Relaxed structures from a DFT study of interstitial C at the 1/2⟨110⟩ 60° dislocation in Pt (Fm-3m)

They can include metastable forms and reference structures, such as a clean host or a free molecule. Learned potentials proposed many of the starting structures, and made any amorphous part.

The defect in the perfect supercell (CPt243), relaxed in PBEsol with the first 27 atoms held:
244
Lattice="21.6026 0 1.3858 12.0015 20.3671 1.3858 0 0 8.3149" pbc="T T T"
Pt 4.001 2.263 1.386
Pt 10.401 4.526 1.386
Pt 16.802 6.789 1.386
Pt 6.401 2.263 2.772
Pt 3.2 4.526 2.772
Pt 22.403 4.526 2.772
Pt 19.202 6.789 2.772
Pt 4.001 2.263 4.157
Pt 10.401 4.526 4.157
Pt 16.802 6.789 4.157
Pt 21.603 6.789 4.157
Pt 18.402 9.052 4.157
Pt 6.401 2.263 5.543
Pt 3.2 4.526 5.543
Pt 22.403 4.526 5.543
Pt 19.202 6.789 5.543
Pt 4.001 2.263 6.929
Pt 10.401 4.526 6.929
Pt 16.802 6.789 6.929
Pt 21.603 6.789 6.929
Pt 18.402 9.052 6.929
Pt 6.401 2.263 8.315
Pt 3.2 4.526 8.315
Pt 22.403 4.526 8.315
Pt 19.202 6.789 8.315
Pt 21.603 6.789 9.701
Pt 18.402 9.052 9.701
Pt 2.409 0.008 1.386
Pt 7.203 0.003 1.384
Pt 11.998 0.011 1.382
Pt 16.804 0.01 1.382
Pt 8.8 2.262 1.385
Pt 13.599 2.281 1.383
Pt 18.404 2.269 1.384
Pt 5.599 4.519 1.386
Pt 15.202 4.536 1.384
Pt 7.2 6.769 1.386
Pt 12.004 6.793 1.386
Pt 8.806 9.019 1.386
Pt 13.602 9.058 1.386
Pt 10.399 11.311 1.386
Pt 15.2 11.316 1.387
Pt 12.004 13.584 1.386
Pt 13.633 15.849 1.386
Pt 0.001 0.003 2.772
Pt 4.804 0.004 2.771
Pt 9.6 0.003 2.768
Pt 14.394 0.03 2.767
Pt 19.207 0.012 2.771
Pt 1.601 2.265 2.772
Pt 11.199 2.271 2.768
Pt 16.004 2.277 2.768
Pt 20.804 2.271 2.772
Pt 8.001 4.518 2.772
Pt 12.8 4.538 2.77
Pt 17.604 4.53 2.771
Pt 4.797 6.778 2.773
Pt 9.605 6.777 2.772
Pt 14.403 6.797 2.771
Pt 23.997 6.781 2.771
Pt 6.396 9.02 2.776
Pt 20.799 9.049 2.772
Pt 25.584 9.023 2.771
Pt 11.204 9.05 2.771
Pt 16.003 9.053 2.771
Pt 8.018 11.236 2.798
Pt 27.171 11.239 2.771
Pt 12.799 11.319 2.771
Pt 17.6 11.312 2.772
Pt 22.399 11.31 2.77
Pt 28.807 13.351 2.772
Pt 9.613 13.569 2.779
Pt 14.406 13.579 2.771
Pt 19.198 13.573 2.77
Pt 23.997 13.573 2.768
C 28.829 15.253 2.762
Pt 16.015 15.843 2.771
Pt 20.793 15.838 2.768
Pt 25.567 15.845 2.767
Pt 11.277 15.852 2.797
Pt 30.614 15.914 2.771
Pt 12.828 18.12 2.776
Pt 17.609 18.108 2.771
Pt 22.396 18.107 2.767
Pt 27.188 18.139 2.766
Pt 32.061 18.16 2.77
Pt 24.79 18.117 4.149
Pt 2.401 0.003 4.157
Pt 7.202 0.002 4.155
Pt 11.992 0.016 4.15
Pt 16.799 0.019 4.156
Pt 8.8 2.262 4.156
Pt 13.596 2.289 4.151
Pt 18.404 2.268 4.157
Pt 5.599 4.522 4.158
Pt 15.202 4.538 4.155
Pt 20.004 4.528 4.158
Pt 7.2 6.774 4.16
Pt 12.005 6.794 4.157
Pt 8.812 9.017 4.168
Pt 23.197 9.048 4.158
Pt 13.604 9.058 4.157
Pt 10.407 11.307 4.163
Pt 15.202 11.315 4.157
Pt 20 11.311 4.157
Pt 24.795 11.307 4.157
Pt 12.012 13.578 4.162
Pt 16.804 13.575 4.157
Pt 21.595 13.572 4.154
Pt 26.391 13.569 4.155
Pt 13.636 15.845 4.166
Pt 18.404 15.84 4.154
Pt 23.177 15.84 4.153
Pt 15.214 18.111 4.159
Pt 20.001 18.106 4.153
Pt 29.605 18.122 4.155
Pt 27.896 15.919 4.285
Pt 0.001 0.004 5.541
Pt 4.804 0.004 5.541
Pt 9.598 0.005 5.54
Pt 19.2 -0.001 5.542
Pt 14.381 0.056 5.538
Pt 1.601 2.266 5.542
Pt 11.199 2.271 5.541
Pt 16.003 2.283 5.541
Pt 20.803 2.264 5.543
Pt 8 4.518 5.543
Pt 12.8 4.54 5.542
Pt 17.605 4.529 5.542
Pt 4.798 6.787 5.543
Pt 9.607 6.772 5.544
Pt 14.403 6.798 5.543
Pt 24.001 6.788 5.544
Pt 6.401 9.044 5.543
Pt 11.21 9.049 5.544
Pt 20.802 9.05 5.543
Pt 16.004 9.053 5.543
Pt 25.601 9.05 5.544
Pt 8.008 11.297 5.543
Pt 12.805 11.317 5.544
Pt 17.601 11.312 5.543
Pt 22.401 11.312 5.543
Pt 27.206 11.312 5.542
Pt 9.6 13.579 5.544
Pt 14.412 13.575 5.543
Pt 19.197 13.572 5.542
Pt 23.988 13.575 5.542
Pt 28.804 13.571 5.544
Pt 11.219 15.842 5.543
Pt 16.02 15.842 5.543
Pt 20.785 15.838 5.537
Pt 30.412 15.843 5.544
Pt 12.807 18.108 5.543
Pt 17.608 18.108 5.541
Pt 22.389 18.111 5.536
Pt 32.004 18.105 5.541
Pt 25.529 15.855 5.56
Pt 27.166 18.172 5.559
Pt 2.408 0.008 6.926
Pt 7.203 0.003 6.927
Pt 11.993 0.016 6.928
Pt 16.799 0.019 6.923
Pt 8.801 2.262 6.928
Pt 13.596 2.289 6.93
Pt 18.404 2.268 6.927
Pt 5.599 4.522 6.928
Pt 15.202 4.538 6.928
Pt 20.004 4.528 6.928
Pt 7.2 6.775 6.927
Pt 12.005 6.794 6.93
Pt 8.812 9.019 6.92
Pt 13.604 9.058 6.93
Pt 23.203 9.052 6.928
Pt 10.407 11.308 6.926
Pt 15.202 11.315 6.93
Pt 20.001 11.31 6.929
Pt 24.805 11.318 6.927
Pt 12.013 13.578 6.925
Pt 16.803 13.574 6.93
Pt 21.589 13.571 6.927
Pt 26.4 13.585 6.926
Pt 13.637 15.845 6.92
Pt 18.401 15.839 6.928
Pt 23.148 15.844 6.925
Pt 27.972 15.865 6.923
Pt 15.214 18.111 6.926
Pt 19.999 18.106 6.926
Pt 24.768 18.131 6.923
Pt 29.594 18.109 6.925
Pt 0.019 0.028 8.314
Pt 4.807 0.005 8.313
Pt 9.6 0.003 8.313
Pt 14.394 0.031 8.311
Pt 19.207 0.012 8.311
Pt 1.606 2.272 8.315
Pt 11.199 2.271 8.314
Pt 16.003 2.277 8.313
Pt 20.805 2.271 8.313
Pt 8.001 4.518 8.314
Pt 12.8 4.538 8.315
Pt 17.604 4.53 8.314
Pt 4.796 6.778 8.313
Pt 9.605 6.777 8.314
Pt 14.403 6.797 8.315
Pt 24.001 6.788 8.313
Pt 6.395 9.02 8.31
Pt 20.801 9.049 8.314
Pt 25.601 9.05 8.313
Pt 11.204 9.051 8.316
Pt 16.003 9.053 8.316
Pt 8.016 11.237 8.289
Pt 12.8 11.319 8.317
Pt 17.6 11.312 8.315
Pt 22.4 11.311 8.313
Pt 27.205 11.312 8.314
Pt 9.612 13.572 8.309
Pt 14.406 13.578 8.316
Pt 19.196 13.571 8.315
Pt 23.988 13.576 8.309
Pt 28.804 13.571 8.312
Pt 16.014 15.843 8.314
Pt 20.783 15.838 8.315
Pt 30.407 15.845 8.311
Pt 11.278 15.853 8.287
Pt 25.528 15.856 8.285
Pt 12.828 18.12 8.31
Pt 17.609 18.108 8.312
Pt 22.389 18.11 8.314
Pt 32.005 18.104 8.314
Pt 27.164 18.174 8.285
Pt 27.89 15.921 9.561
Pt 20.003 4.53 9.7
Pt 23.196 9.048 9.698
Pt 20 11.311 9.7
Pt 24.795 11.306 9.697
Pt 16.802 13.575 9.701
Pt 21.595 13.572 9.699
Pt 26.391 13.57 9.695
Pt 18.401 15.839 9.7
Pt 23.177 15.84 9.697
Pt 15.219 18.113 9.7
Pt 20 18.106 9.699
Pt 24.79 18.116 9.698
Pt 29.606 18.121 9.695
